PET-OMAD-S (machine-learned potential) predicts that Hf2Pd3PtAu2 [C222] has a shear modulus (Hill average) of 78.07 GPa, a Young's modulus (Hill average) of 205.9 GPa, a highest zone-centre vibration of the computed cell of 181.4 cm⁻¹, an energy of mixing from HfPd2Au and HfPt2Au in the I4/mmm structure of -5.406 meV/atom, a Poisson's ratio (Hill average) of 0.319 and a longitudinal speed of sound in a polycrystal of 4.258 km/s.